According to r2SCAN+rVV10, a free-standing (100) slab of polar orthorhombic (Pca21) HfO2 with 6 cation layers (polar along c, 1×2 lateral cell, bare faces, Nb–N co-doping (1 Nb for Hf, 1 N for O) per 51 Å², at the first subsurface cation layer) (remark: this method missed its lab check; the doped film is only metastable; the doped film is only metastable with the dopants in the middle) has a segregation energy from the film's middle (negative if favorable) of -0.181 eV per Nb.